First-principles data

the decomposition of surface-bound Mo(PF)F to surface-bound Mo(PF) and fluorine adatom on Mo(110) was studied in harmonic transition-state theory on optB88-vdW//rev-vdW-DF2 (remark: the same calculation in rev-vdW-DF2 missed its lab check on barriers), where its log10 kf(200 °C) in s⁻¹ equals 6.7, its log10 kf(300 °C) in s⁻¹ equals 7.7, its log10 kf(400 °C) in s⁻¹ equals 8.5 and its log10 of the backward rate constant in site⁻¹ s⁻¹ at 300 °C and unit coverages equals 10.2.
the reaction Ru(acac)2(CO)2* → Ru(CH3C(O)CHC(CH2)O)(acac)(CO)2* + H* on Ru(0001) precovered with 5.0 H per nm² (1.59 nm² cell, acac: acetylacetonate) was studied in harmonic transition-state theory on optB88-vdW//rev-vdW-DF2 (remark: the same calculation in rev-vdW-DF2 missed its lab check on clean surfaces' barriers; the search may have missed a lower arrangement of the layer; may be too fast, as any rise to the separated fragments isn't counted), where its log10 kf(200 °C) in s⁻¹ equals 12.7, its log10 kf(300 °C) in s⁻¹ equals 12.7 and its log10 kf(400 °C) in s⁻¹ equals 12.7.
the reaction Rh(C2H4)2(Cp)* → Rh(C2H4)(Cp)* + C2H4* on Rh(111) precovered with 10.2 O per nm² (1.57 nm² cell) was studied in harmonic transition-state theory on rev-vdW-DF2 (remark: this method missed its lab check on clean surfaces' barriers; includes a transfer of charge that depends on the cell, and is probably overstated; may be too fast, as any rise to the separated fragments isn't counted), where its log10 kf(200 °C) in s⁻¹ equals 9.1, its log10 kf(300 °C) in s⁻¹ equals 9.9 and its log10 kf(400 °C) in s⁻¹ equals 10.4.